Simulation summary

Formula; Symmetry; Case; Functional; Remark; Result; lab value
AgO₃Sb; R3̄c, #167; -; r2SCAN meta-GGA; -; "density 7.740 g/cm³; mean distance to the nearest neighbour 2.065 Å; lattice constant a 5.514 Å; lattice constant c 13.57 Å; mean distance from the Sb site to its 6 nearest neighbours 2.000 Å"; -
O₆TeW; P4mm, #99; -; DFT (PBE); doubtful; "density 6.053 g/cm³; lattice constant a 5.380 Å; lattice constant c 3.861 Å; mean distance from the Te site to its 5 nearest neighbours 1.914 Å"; -
BrIRb₂; P4/mmm, #123; -; DFT (PBE); -; "density 3.816 g/cm³; mean distance to the nearest neighbour 3.736 Å; lattice constant a 4.347 Å; lattice constant c 8.700 Å; mean distance from the Rb site to its 14 nearest neighbours 4.016 Å"; -
CoGe; Pnma, #62; -; DFT (PBEsol); -; "density 8.642 g/cm³; mean distance to the nearest neighbour 2.313 Å; lattice constant a 5.362 Å; lattice constant b 3.124 Å; lattice constant c 6.037 Å; mean distance from the Co site to its 10 nearest neighbours 2.548 Å"; CoGe (Ni3Sn4 type, C2/m): density = 8.24 g/cm³ (pycnometric)
Ge₂HfO₈Zr; I4̄m2, #119; -; DFT (PBEsol); -; "density 6.475 g/cm³; mean distance to the nearest neighbour 1.810 Å; lattice constant a 6.675 Å; lattice constant c 6.250 Å; mean distance from the Ge site to its 4 nearest neighbours 1.749 Å"; -
AuIn2; Fm-3m; -; DFT (PBEsol); doubtful; density 10.13 g/cm³; density = 10.3 g/cm³
STaTe; P6̄m2, #187; -; PBE+D3(BJ); -; "density 8.795 g/cm³; mean distance to the nearest neighbour 2.639 Å; lattice constant a 3.375 Å; lattice constant c 13.04 Å; mean distance from the Ta site to its 6 nearest neighbours 2.639 Å"; -
MnO₃Ti-I; -; -; DFT (PBE); not the ground state; "density 4.558 g/cm³; mean distance to the nearest neighbour 1.938 Å; lattice constant a 5.165 Å; lattice constant c 14.27 Å; mean distance from the Mn site to its 6 nearest neighbours 2.182 Å"; density = 4.54 g/cm³ (298 K), a = 5.14, c = 14.36 Å (E2_2 (ilmenite type))
PtNi5Si3; Amm2; -2.4% biaxial strain in the (001) plane; DFT (PBEsol); -; "density 9.289 g/cm³; mean distance to the nearest neighbour 2.273 Å; shortest distance from Pt to its first shell of neighbours 2.330 Å; strain normal to the (001) plane 3.197 %"; -
Mo₃Pd; Pm3̄m, #221; -; DFT (PBEsol); -; "density 10.91 g/cm³; mean distance to the nearest neighbour 2.769 Å; lattice constant a 3.916 Å; mean distance from the Pd site to its 12 nearest neighbours 2.769 Å"; -
TaTe₂; P6₃/mmc, #194; -; PBE+D3(BJ); -; "density 9.546 g/cm³; mean distance to the nearest neighbour 2.787 Å; lattice constant a 3.646 Å; lattice constant c 13.18 Å; mean distance from the Te site to its 3 nearest neighbours 2.787 Å"; TaTe2 (monoclinic, C2/m): density = 9.4 g/cm³ (298 K)
KO₃Ta; Cmcm, #63; -; r2SCAN meta-GGA; -; "density 4.443 g/cm³; mean distance to the nearest neighbour 2.028 Å; lattice constant a 7.726 Å; lattice constant b 8.992 Å; lattice constant c 5.768 Å; shortest distance from Ta to another atom 1.784 Å"; KO3Ta (cubic perovskite, Pm-3m): density = 7.012 g/cm³
TeZn; -; -; DFT (PBE); -; "density 5.430 g/cm³; mean distance to the nearest neighbour 2.676 Å; lattice constant a 6.180 Å; mean distance from the Zn site to its 4 nearest neighbours 2.676 Å"; density = 5.51 g/cm³ (300 K), a = 6.101 Å (zincblende, 298 K)
CdHgSeTe; R3m, #160; -; DFT (PBEsol); -; "density 6.862 g/cm³; mean distance to the nearest neighbour 2.697 Å; lattice constant a 4.467 Å; lattice constant c 21.83 Å; mean distance from the Cd site to its 4 nearest neighbours 2.721 Å"; -
Ge₂O₇Ta₂; Fd3̄m, #227; -; DFT (PBE); -; "density 7.082 g/cm³; mean distance to the nearest neighbour 2.066 Å; lattice constant a 10.51 Å; mean distance from the Ge site to its 2 nearest neighbours 2.276 Å"; -
GeNi₂O₄; I4̄2m, #121; -; DFT (PBE); -; "density 4.578 g/cm³; mean distance to the nearest neighbour 1.836 Å; lattice constant a 4.872 Å; lattice constant c 7.762 Å; mean distance from the Ni site to its 4 nearest neighbours 1.959 Å"; -